DFT results

crystal  symmetry  theory  min. internuclear distance [Å]
BaWO4  P21/m  DFT-HSE06  1.774